{"compound": "C3H7NO2", "space_group": "Pna21", "method": "r2SCAN+rVV10 shifted to the HSE06 gap", "onset of direct absorption at 1 per μm [eV]": 7.04, "calculated onset above band gap [eV]": 0.11, "onset of direct absorption at 10 per μm [eV]": 7.86, "direct absorption at 589 nm [per μm]": 0.00, "efficiency of an ideal solar cell 0.5 μm thick by direct absorption [%]": 0.0}
{"compound": "monoclinic LiSO3Cl", "space_group": "C2/m", "method": "r2SCAN+rVV10 shifted to the HSE06 gap", "onset of direct absorption at 1 per μm [eV]": 6.92, "calculated onset above band gap [eV]": 0.48, "onset of direct absorption at 10 per μm [eV]": 7.77, "direct absorption at 589 nm [per μm]": 0.00, "efficiency of an ideal solar cell 0.5 μm thick by direct absorption [%]": 0.0}
{"compound": "tetragonal NpNa2Cl6", "space_group": "P4_2/mnm", "method": "r2SCAN+rVV10 shifted to the HSE06 gap", "onset of direct absorption at 1 per μm [eV]": 4.59, "calculated onset above band gap [eV]": 0.99, "onset of direct absorption at 10 per μm [eV]": 4.82, "direct absorption at 589 nm [per μm]": 0.00, "efficiency of an ideal solar cell 0.5 μm thick by direct absorption [%]": 0.2}
{"compound": "Sr6N3Cl2F", "space_group": "P-3m1", "method": "r2SCAN shifted to the HSE06 gap", "onset of direct absorption at 1 per μm [eV]": 2.94, "calculated onset above band gap [eV]": 0.18, "onset of direct absorption at 10 per μm [eV]": 3.35, "direct absorption at 589 nm [per μm]": 0.00, "efficiency of an ideal solar cell 0.5 μm thick by direct absorption [%]": 5.0}
{"compound": "monoclinic InMnLiBr4", "space_group": "P2_1/m", "method": "r2SCAN+U+rVV10 shifted to the HSE06 gap", "onset of direct absorption at 1 per μm [eV]": 4.17, "calculated onset above band gap [eV]": 0.11, "onset of direct absorption at 10 per μm [eV]": 4.37, "direct absorption at 589 nm [per μm]": 0.00, "efficiency of an ideal solar cell 0.5 μm thick by direct absorption [%]": 0.0}
{"compound": "tetragonal RbTlH2F4", "space_group": "I422", "method": "r2SCAN shifted to the HSE06 gap", "onset of direct absorption at 1 per μm [eV]": 6.74, "calculated onset above band gap [eV]": 0.65, "onset of direct absorption at 10 per μm [eV]": 6.77, "direct absorption at 589 nm [per μm]": 0.00, "efficiency of an ideal solar cell 0.5 μm thick by direct absorption [%]": 0.0}
{"compound": "C8H12BClN4Se2Zn", "space_group": "P-1", "method": "r2SCAN+rVV10 shifted to the HSE06 gap", "onset of direct absorption at 1 per μm [eV]": 4.39, "calculated onset above band gap [eV]": 0.12, "onset of direct absorption at 10 per μm [eV]": 4.43, "direct absorption at 589 nm [per μm]": 0.00, "efficiency of an ideal solar cell 0.5 μm thick by direct absorption [%]": 0.0}
{"compound": "tetragonal KCs4F5", "space_group": "I4/m", "method": "r2SCAN shifted to the HSE06 gap", "onset of direct absorption at 1 per μm [eV]": 7.65, "calculated onset above band gap [eV]": 0.33, "onset of direct absorption at 10 per μm [eV]": 8.34, "direct absorption at 589 nm [per μm]": 0.00, "efficiency of an ideal solar cell 0.5 μm thick by direct absorption [%]": 0.0}
{"compound": "kotoite-type Mg3B2O6", "method": "r2SCAN shifted to the HSE06 gap", "onset of direct absorption at 1 per μm [eV]": 7.85, "calculated onset above band gap [eV]": 0.58, "onset of direct absorption at 10 per μm [eV]": 8.72, "direct absorption at 589 nm [per μm]": 0.00, "efficiency of an ideal solar cell 0.5 μm thick by direct absorption [%]": 0.0}
{"compound": "Tl2OsO2F4", "space_group": "C2/m", "method": "r2SCAN shifted to the HSE06 gap", "onset of direct absorption at 1 per μm [eV]": 3.14, "calculated onset above band gap [eV]": 0.42, "onset of direct absorption at 10 per μm [eV]": 4.61, "direct absorption at 589 nm [per μm]": 0.00, "efficiency of an ideal solar cell 0.5 μm thick by direct absorption [%]": 1.9}
{"compound": "trigonal NiTlKCl6", "space_group": "P-31c", "method": "r2SCAN+U+rVV10 shifted to the HSE06 gap", "onset of direct absorption at 1 per μm [eV]": 3.79, "calculated onset above band gap [eV]": 0.25, "onset of direct absorption at 10 per μm [eV]": 4.06, "direct absorption at 589 nm [per μm]": 0.00, "efficiency of an ideal solar cell 0.5 μm thick by direct absorption [%]": 0.5}
{"compound": "orthorhombic HgTl2Cl4", "space_group": "Pbam", "method": "r2SCAN+rVV10 shifted to the HSE06 gap", "onset of direct absorption at 1 per μm [eV]": 3.92, "calculated onset above band gap [eV]": 0.56, "onset of direct absorption at 10 per μm [eV]": 4.30, "direct absorption at 589 nm [per μm]": 0.00, "efficiency of an ideal solar cell 0.5 μm thick by direct absorption [%]": 0.1}
{"compound": "triclinic YKP2S6", "space_group": "P-1", "method": "r2SCAN shifted to the HSE06 gap", "onset of direct absorption at 1 per μm [eV]": 3.78, "calculated onset above band gap [eV]": 0.25, "onset of direct absorption at 10 per μm [eV]": 4.19, "direct absorption at 589 nm [per μm]": 0.00, "efficiency of an ideal solar cell 0.5 μm thick by direct absorption [%]": 0.4}
{"compound": "RbCaCoCl5", "space_group": "C2/c", "method": "r2SCAN+U+rVV10 shifted to the HSE06 gap", "onset of direct absorption at 1 per μm [eV]": 4.82, "calculated onset above band gap [eV]": 0.05, "onset of direct absorption at 10 per μm [eV]": 5.53, "direct absorption at 589 nm [per μm]": 0.00, "efficiency of an ideal solar cell 0.5 μm thick by direct absorption [%]": 0.0}
{"compound": "orthorhombic BaB4O7", "space_group": "Pmn2_1", "method": "r2SCAN shifted to the HSE06 gap", "onset of direct absorption at 1 per μm [eV]": 9.13, "calculated onset above band gap [eV]": 0.40, "onset of direct absorption at 10 per μm [eV]": 9.56, "direct absorption at 589 nm [per μm]": 0.00, "efficiency of an ideal solar cell 0.5 μm thick by direct absorption [%]": 0.0}
{"compound": "orthorhombic CaK4Si3O9", "space_group": "Ama2", "method": "r2SCAN shifted to the HSE06 gap", "onset of direct absorption at 1 per μm [eV]": 6.81, "calculated onset above band gap [eV]": 0.83, "onset of direct absorption at 10 per μm [eV]": 7.83, "direct absorption at 589 nm [per μm]": 0.00, "efficiency of an ideal solar cell 0.5 μm thick by direct absorption [%]": 0.0}
{"compound": "Nd2(XeF2)5(AsF6)6", "space_group": "C2/m", "method": "r2SCAN+rVV10 shifted to the HSE06 gap", "remark": "4f levels left out", "onset of direct absorption at 1 per μm [eV]": 5.42, "calculated onset above band gap [eV]": 0.59, "onset of direct absorption at 10 per μm [eV]": 7.01, "direct absorption at 589 nm [per μm]": 0.00, "efficiency of an ideal solar cell 0.5 μm thick by direct absorption [%]": 0.0}
{"compound": "trigonal PrCaKCl6", "space_group": "P-31c", "method": "r2SCAN+rVV10 shifted to the HSE06 gap", "remark": "4f levels left out", "onset of direct absorption at 1 per μm [eV]": 6.47, "calculated onset above band gap [eV]": 0.11, "onset of direct absorption at 10 per μm [eV]": 6.57, "direct absorption at 589 nm [per μm]": 0.00, "efficiency of an ideal solar cell 0.5 μm thick by direct absorption [%]": 0.0}
{"compound": "triclinic C11H12ClN3S2", "space_group": "P-1", "method": "r2SCAN+rVV10 shifted to the HSE06 gap", "onset of direct absorption at 1 per μm [eV]": 3.41, "calculated onset above band gap [eV]": 0.07, "onset of direct absorption at 10 per μm [eV]": 3.41, "direct absorption at 589 nm [per μm]": 0.00, "efficiency of an ideal solar cell 0.5 μm thick by direct absorption [%]": 1.6}
{"compound": "KTlCu2Br4", "space_group": "I222", "method": "r2SCAN shifted to the HSE06 gap+SOC", "onset of direct absorption at 1 per μm [eV]": 3.52, "calculated onset above band gap [eV]": 0.33, "onset of direct absorption at 10 per μm [eV]": 3.80, "direct absorption at 589 nm [per μm]": 0.00, "efficiency of an ideal solar cell 0.5 μm thick by direct absorption [%]": 1.6}
{"compound": "monoclinic Ti2Bi2O7", "space_group": "C2/m", "method": "r2SCAN shifted to the HSE06 gap+SOC", "onset of direct absorption at 1 per μm [eV]": 3.81, "calculated onset above band gap [eV]": 0.36, "onset of direct absorption at 10 per μm [eV]": 4.10, "direct absorption at 589 nm [per μm]": 0.00, "efficiency of an ideal solar cell 0.5 μm thick by direct absorption [%]": 0.4}
{"compound": "K3CuTe2", "space_group": "R-3c", "method": "r2SCAN+rVV10 shifted to the HSE06 gap", "onset of direct absorption at 1 per μm [eV]": 3.70, "calculated onset above band gap [eV]": 0.78, "onset of direct absorption at 10 per μm [eV]": 3.86, "direct absorption at 589 nm [per μm]": 0.00, "efficiency of an ideal solar cell 0.5 μm thick by direct absorption [%]": 0.8}
{"compound": "trigonal Rb3NaSe2O6", "space_group": "P-3m1", "method": "r2SCAN shifted to the HSE06 gap", "onset of direct absorption at 1 per μm [eV]": 5.68, "calculated onset above band gap [eV]": 0.18, "onset of direct absorption at 10 per μm [eV]": 5.76, "direct absorption at 589 nm [per μm]": 0.00, "efficiency of an ideal solar cell 0.5 μm thick by direct absorption [%]": 0.0}
{"compound": "orthorhombic NpSrK2F8", "space_group": "Pmmm", "method": "r2SCAN shifted to the HSE06 gap", "onset of direct absorption at 1 per μm [eV]": 4.40, "calculated onset above band gap [eV]": 0.41, "onset of direct absorption at 10 per μm [eV]": 7.33, "direct absorption at 589 nm [per μm]": 0.00, "efficiency of an ideal solar cell 0.5 μm thick by direct absorption [%]": 0.0}